* Ga2AlP2As (Imm2), V_Ga[0] (next to 4 P), 30-atom cell, chemical potentials of the pure elements: MACE-MPA-0 (machine-learned potential) defect formation energy 3.16 eV